Calculated properties

## monoclinic HfO₂(001) hydroxylated to 7.6 bridged OH groups/nm², surface Hf atom (bonded to 6 O, and to N of the adsorbate; 1.1 Å below the adsorbate-free surface's top heavy atom; one of 2 alike) beside the adsorbed product of the step O-H* + Ta(NMe2)5 → O-Ta(NMe2)4* + HNMe2, coverage 0.95 per nm²
PBEsol ΔSCF on r2SCAN+rVV10 geometries results
remark: its lab check passed, but had no case like this; its calibration, in a metal, may not carry over; the product may have lower forms; less sure for a transition metal in a compound
core-level Hf 4f7/2 binding energy (from the vacuum level of the adsorbate-free surface, calibrated to one measured line): 20.79 eV